Relaxed structures from a DFT study of the aqueous cleavage of the Si-C bond of Si(OH)2F-CH2SiH3 (a cluster model of SiC or SiCO) by two HF; 3 further explicit waters, its parts already together

They can include metastable forms and fragments. Learned potentials proposed many of the starting structures.

The reactants' complex (1 C, 3 F, 15 H, 5 O and 2 Si atoms, singlet), relaxed in B3LYP-D4 in a continuum of water:
26
pbc="F F F"
O -0.404 0.367 0.903
Si -1.567 -0.394 0.036
O -1.167 -0.624 -1.523
F -2.851 0.604 0.074
C -1.996 -2.004 0.803
Si -0.711 -3.373 0.733
F 3.242 0.717 -0.801
F -0.172 1.359 -2.987
O 2.189 -0.376 1.062
O 1.384 2.509 -1.607
O -0.026 3.019 0.682
H -0.305 1.356 0.853
H -0.814 0.111 -2.08
H -2.909 -2.385 0.311
H -2.252 -1.825 1.862
H 0.572 -2.933 1.339
H -1.194 -4.562 1.481
H -0.449 -3.776 -0.672
H 0.91 2.758 -0.775
H -0.825 3.559 0.568
H 1.22 -0.162 1.031
H 2.246 -1.344 1.01
H 2.802 0.22 -0.011
H 0.528 1.872 -2.378
H 0.458 3.427 1.419
H 2.092 1.88 -1.332

The products' complex (1 C, 3 F, 15 H, 5 O and 2 Si atoms, singlet), relaxed in B3LYP-D4 in a continuum of water:
26
pbc="F F F"
O -0.525 2.167 -0.935
Si 0.929 2.334 -0.115
O 1.675 1.089 0.727
F 0.105 2.835 1.299
C -1.727 -0.685 1.014
Si -0.629 -1.385 2.353
F 1.74 1.839 -1.51
F 1.689 3.786 -0.174
O 2.149 -1.272 -0.429
O -0.815 0.234 -2.765
O 0.149 -1.861 -1.799
H 0.986 -1.61 -1.196
H 1.998 -0.399 0.03
H -2.364 0.12 1.414
H -2.38 -1.471 0.6
H 0.246 -0.33 2.934
H -1.435 -1.96 3.463
H 0.249 -2.461 1.822
H -1.312 2.343 -0.398
H -0.28 -0.976 -2.192
H 1.426 1.027 1.662
H -1.761 0.136 -2.957
H -1.122 -0.271 0.194
H -0.745 0.973 -2.099
H -0.515 -2.278 -1.222
H 2.27 -1.924 0.279

The products' complex (1 C, 3 F, 15 H, 5 O and 2 Si atoms, singlet), relaxed in B3LYP-D4 in a continuum of water:
26
pbc="F F F"
O -0.113 -0.366 -0.418
Si 0.336 -1.626 0.672
O 0.651 -1.394 2.279
F 0.474 -3.105 -0.03
C -1.126 1.928 2.133
Si 0.238 2.657 1.083
F -1.308 -1.892 0.947
F 1.934 -1.292 0.295
O 1.552 -2.581 -2.817
O 1.284 0.097 -2.434
O -2.507 0.313 -0.994
H -1.092 -0.13 -0.616
H -0.118 -1.493 2.858
H -2.023 2.567 2.092
H -0.805 1.851 3.184
H 0.57 4.031 1.55
H 1.482 1.848 1.156
H -0.169 2.757 -0.343
H 0.51 -0.098 -1.223
H 1.5 -0.844 -2.671
H -1.404 0.924 1.782
H 2.435 -2.933 -3.015
H -3.168 -0.063 -0.39
H 2.134 0.524 -2.244
H -2.593 1.275 -0.89
H 1.327 -2.952 -1.946

An intermediate (1 C, 3 F, 15 H, 5 O and 2 Si atoms, singlet), relaxed in B3LYP-D4 in a continuum of water:
26
pbc="F F F"
O 0.718 -1.201 -0.249
Si 0.635 -0.137 1.086
O -0.664 -0.311 2.157
F 1.566 -1.271 2.01
C 1.905 1.224 1.258
Si 3.085 1.334 -0.188
F -0.405 0.867 0.117
F -3.196 -1.838 -0.697
O -1.051 -1.428 -2.034
O -3.133 -0.584 1.304
O -1.083 1.097 -2.469
H 1.226 -2.008 -0.077
H -0.482 -0.906 2.899
H 1.398 2.2 1.336
H 2.509 1.079 2.169
H 4.059 2.445 -0.007
H 3.865 0.077 -0.345
H 2.358 1.579 -1.461
H -3.163 -1.249 0.219
H -1.913 -1.622 -1.55
H -0.311 -1.389 -1.303
H -1.112 -0.456 -2.359
H -2.187 -0.452 1.626
H -3.496 0.304 1.153
H -0.372 1.418 -3.046
H -0.757 1.23 -1.55

An intermediate (1 C, 3 F, 15 H, 5 O and 2 Si atoms, singlet), relaxed in B3LYP-D4 in a continuum of water:
26
pbc="F F F"
O 0.498 -0.612 -1.67
Si 0.382 -1.422 -0.209
O -0.487 0.147 0.483
F -1.058 -2.143 0.109
C 1.658 -1.277 1.133
Si 1.188 -2.099 2.75
F 0.989 -2.867 -0.857
F 0.029 3.397 -1.925
O -2.905 0.798 -0.552
O -1.088 1.384 -2.546
O 0.872 2.39 0.46
H 0.898 -1.135 -2.382
H -1.397 0.356 0.144
H 2.596 -1.744 0.79
H 1.871 -0.219 1.358
H 0.914 -3.546 2.551
H 2.29 -1.974 3.74
H -0.027 -1.477 3.336
H -3.405 1.484 -0.08
H 0.66 2.835 -0.391
H -0.476 0.646 -2.282
H -3.536 0.074 -0.7
H -1.858 1.268 -1.941
H -0.476 2.521 -2.214
H 0.043 1.006 0.471
H 1.825 2.21 0.424

An intermediate (1 C, 3 F, 15 H, 5 O and 2 Si atoms, singlet), relaxed in B3LYP-D4 in a continuum of water:
26
pbc="F F F"
O 0.99 1.172 1.374
Si -0.811 0.61 0.716
O 0.17 -0.533 -0.462
F -1.422 1.659 1.884
C -2.475 0.047 -0.005
Si -3.214 -1.502 0.712
F -0.537 1.853 -0.396
F -0.595 -0.628 1.858
O 2.223 -1.89 0.513
O 2.813 1.605 -0.476
O 1.347 0.594 -2.613
H 2.382 1.325 -1.315
H 0.924 -1.059 -0.06
H -3.21 0.86 0.122
H -2.372 -0.108 -1.093
H -2.337 -2.69 0.523
H -3.498 -1.375 2.168
H -4.516 -1.839 0.063
H 1.379 0.532 1.992
H 1.757 -0.014 -3.249
H 0.527 -0.113 -1.289
H 2.917 -1.26 0.767
H 1.69 1.36 0.673
H 3.02 2.545 -0.593
H 0.832 1.219 -3.147
H 2.018 -2.371 1.331
